Calculated properties

At the rev-vdW-DF2 level, an ordered monolayer of the thiol C11H24OS (R-SH → RS* + ½ H2, R = 11-hydroxyundecyl) on unfunctionalized NiAl(110) (4.33 molecules per nm², 1 per cell) (remark: this kind of calculation missed its lab check) shows a monolayer thickness (top atom of the uncoated surface to top atom of the molecules, excluding H) of 12.5 Å.